Calculations on orthorhombic EuTa$_2$O$_6$ (space group Pnma) (transition: Néel) with r2SCAN fit to orders yield a mean-field Néel temperature by the fit to orders of 19 K and a Curie-Weiss temperature by the fit to orders of -32 K.